First-principles data

According to r²SCAN+rVV10, SnCl4 adsorbed on amorphous Al2O3 with 7.2 OH per nm² (coverage 0.90 per nm², intact) (remark: one small patch, and a learned potential made the glass; the surface is metastable, as it has a lower form) has a shortest interfacial Sn-O bond, adsorbate Sn to substrate O of 2.20 angstrom and a maximum adsorption-induced Sn–Cl bond length change of 0.096 angstrom.